Crystal	Symmetry	Functional	Result
Zn₆PtRh	Pmm2, #25	r2SCAN	electron occupation of the 4d subshell per rhodium atom 8.9; centroid of the occupied Rh 4d PDOS (E_F = 0) -2.46 eV; electron occupation of the 5d subshell per platinum atom 9.4; centroid of the occupied Pt 5d PDOS (E_F = 0) -3.76 eV; electron occupation of the 3d subshell per zinc atom 10; centroid of the occupied Zn 3d PDOS (E_F = 0) -7.69 eV
U5Mo10B24	Pmmn	r2SCAN	electron occupation of the 6d subshell per uranium atom 2.7; centroid of the occupied U 6d PDOS (E_F = 0) -4.22 eV; electron occupation of the 5f subshell per uranium atom 2.9; centroid of the occupied U 5f PDOS (E_F = 0) -0.98 eV; electron occupation of the 4d subshell per molybdenum atom 5.1; centroid of the occupied Mo 4d PDOS (E_F = 0) -3.45 eV
Y4Sb3Te	Pm-3m	r²SCAN+rVV10	electron occupation of the 4d subshell per yttrium atom 2.0; centroid of the occupied Y 4d PDOS (E_F = 0) -3.19 eV; electron occupation of the 5s subshell per antimony atom 1.5; centroid of the occupied Sb 5s PDOS (E_F = 0) -9.68 eV; electron occupation of the 5p subshell per antimony atom 3.9; centroid of the occupied Sb 5p PDOS (E_F = 0) -2.79 eV
LaCu5In7	Imm2	r2SCAN	electron occupation of the 5s subshell per indium atom 1.1; centroid of the occupied In 5s PDOS (E_F = 0) -5.94 eV; electron occupation of the 5p subshell per indium atom 2.2; centroid of the occupied In 5p PDOS (E_F = 0) -3.68 eV
TiBaTeO₆	P3̄1c, #163	r2SCAN	electron occupation of the 5p subshell per tellurium atom 1.2; occupied Te 5p band center relative to the valence band maximum -4.74 eV; electron occupation of the 2p subshell per oxygen atom 5.0; occupied O 2p band center relative to the valence band maximum -1.83 eV
Mg7Rh2Sn2	Immm	r2SCAN	electron occupation of the 4d subshell per rhodium atom 8.9; centroid of the occupied Rh 4d PDOS (E_F = 0) -2.29 eV; electron occupation of the 5s subshell per tin atom 1.7; centroid of the occupied Sn 5s PDOS (E_F = 0) -7.65 eV; electron occupation of the 5p subshell per tin atom 3.7; centroid of the occupied Sn 5p PDOS (E_F = 0) -2.91 eV
Bi₂Rh₃Te₂	P2₁/c, #14	r2SCAN	electron occupation of the 5s subshell per tellurium atom 1.8; centroid of the occupied Te 5s PDOS (E_F = 0) -12.16 eV; electron occupation of the 5p subshell per tellurium atom 4.0; centroid of the occupied Te 5p PDOS (E_F = 0) -4.04 eV
Au₂CaSi₂	I4/mmm, #139	r2SCAN	electron occupation of the 5d subshell per gold atom 9.6; centroid of the occupied Au 5d PDOS (E_F = 0) -5.53 eV; electron occupation of the 3p subshell per silicon atom 3.4; centroid of the occupied Si 3p PDOS (E_F = 0) -3.81 eV
K₅TeO₆	C2/m, #12	r2SCAN	electron occupation of the 2p subshell per oxygen atom 5.1; centroid of the occupied O 2p PDOS (E_F = 0) -1.57 eV
RhNi₂Ge	P2₁, #4	r2SCAN	electron occupation of the 3d subshell per nickel atom 8.9; centroid of the occupied Ni 3d PDOS (E_F = 0) -1.89 eV; electron occupation of the 4d subshell per rhodium atom 8.4; centroid of the occupied Rh 4d PDOS (E_F = 0) -3.06 eV; electron occupation of the 4s subshell per germanium atom 1.4; centroid of the occupied Ge 4s PDOS (E_F = 0) -10.04 eV
NdKGeS₄	P2₁, #4	r²SCAN+rVV10	electron occupation of the 3p subshell per potassium atom 6.0; occupied K 3p band center relative to the valence band maximum -12.78 eV; electron occupation of the 5d subshell per neodymium atom 1.7; electron occupation of the 4s subshell per germanium atom 1.1; occupied Ge 4s band center relative to the valence band maximum -9.76 eV; electron occupation of the 4p subshell per germanium atom 2.2
Rb₂Te₂Se₃	C2/m, #12	r²SCAN+rVV10	electron occupation of the 4p subshell per rubidium atom 6.0; centroid of the occupied Rb 4p PDOS (E_F = 0) -11.34 eV; electron occupation of the 5s subshell per tellurium atom 1.9; centroid of the occupied Te 5s PDOS (E_F = 0) -11.80 eV; electron occupation of the 5p subshell per tellurium atom 3.8; centroid of the occupied Te 5p PDOS (E_F = 0) -3.67 eV
BaNpO₄(OH)·H₂O	P1̄, #2	r2SCAN	electron occupation of the 5p subshell per barium atom 5.9; occupied Ba 5p band center relative to the valence band maximum -10.21 eV; electron occupation of the 6d subshell per neptunium atom 1.7; occupied Np 6d band center relative to the valence band maximum -3.04 eV; electron occupation of the 5f subshell per neptunium atom 3.6; occupied Np 5f band center relative to the valence band maximum -1.73 eV
MnRbBr₂F	P4/mmm, #123	r²SCAN+U+rVV10	electron occupation of the 2p subshell per fluorine atom 5.7; occupied F 2p band center relative to the valence band maximum -3.41 eV
PdSeI₂	P1̄, #2	r²SCAN+rVV10	electron occupation of the 4d subshell per palladium atom 9.0; occupied Pd 4d band center relative to the valence band maximum -2.50 eV; electron occupation of the 4p subshell per selenium atom 4.1; occupied Se 4p band center relative to the valence band maximum -3.67 eV; electron occupation of the 5p subshell per iodine atom 5.1; occupied I 5p band center relative to the valence band maximum -2.33 eV
NpKO₄	P2₁/c, #14	r2SCAN	electron occupation of the 3p subshell per potassium atom 6.0; occupied K 3p band center relative to the valence band maximum -11.45 eV; electron occupation of the 6d subshell per neptunium atom 1.7; occupied Np 6d band center relative to the valence band maximum -3.29 eV; electron occupation of the 5f subshell per neptunium atom 3.6; occupied Np 5f band center relative to the valence band maximum -1.93 eV